Simulation summary

- amorphous InGaZnO4, In atom (bonded to 6 O; 2.42 Å from the defect) at interstitial H (charge +1; as a hydroxyl; nearest metals Zn at 2.2 Å, Ga at 2.3 Å, In at 2.4 Å, In at 2.6 Å and Zn at 2.7 Å): r2SCAN meta-GGA (remark: not checked against measurements; a learned potential made the glass; without the cell's charged background, about 0.2 eV higher per unit of positive charge; with the core hole its sign may differ) initial-state ΔBE(In 1s) vs. the In mean in the defect-free film 0.04 eV, In 1s binding energy shift in the initial-state approximation, relative to the same atom without the defect 0.26 eV